Calculated properties

ωB97M-V//ωB97X-D3(BJ) predicts that the reaction CoCl₂(OH)(g) + e⁻ → CoCl₂⁺(g) + OH(g) + 2e⁻ (remark: not checked against measurements) has a thermochemical threshold energy at 0 K of 12.54 eV.